Computed values

hexagonal ReTc2N (P-6m2) was studied in r²SCAN, where its computed band gap including spin-orbit coupling equals 0.00 eV.
Within r²SCAN+rVV10, Tl6I5Cl (C2/m) is found to have a formation enthalpy of -0.78 eV atom⁻¹.
orthorhombic MgInGa4 (Immm) was studied in r²SCAN, where its imaginary part of the interband dielectric function at 0.5 eV equals 61, its imaginary part of the interband dielectric function at 0.75 eV equals 64, its imaginary part of the interband dielectric function at 1 eV equals 55, its imaginary part of the interband dielectric function at 1.25 eV equals 52, its imaginary part of the interband dielectric function at 1.5 eV equals 44 and its imaginary part of the interband dielectric function at 2 eV equals 33.
Within r²SCAN, orthorhombic Sc2Rh2In (Immm) is found to have a formation enthalpy of -0.82 eV atom⁻¹.